DFT results

Calculations on IrPSb [P21/c, no. 14] with PBEsol yield a formation energy from the elements of -0.61 eV atom⁻¹.